{"compound": "IGZO", "space_group": "No. 10", "system": "lithium–tin defect pair (Li_Zn–Sn_Ga), Ga and Zn ordered in rows, charge +1, spin 1/2, about C1 symmetry, nucleus: Li with 4 O at 1.91 to 2.14 Å, part of the defect, 2.14 Å from the atom with the most spin", "method": "HSE06 hybrid DFT", "A(⁷Li) principal value (smallest in magnitude) [MHz]": 1.72, "⁷Li principal hyperfine coupling constant of intermediate magnitude [MHz]": -4.32, "largest-magnitude principal component of the ⁷Li HFC tensor [MHz]": -5.17}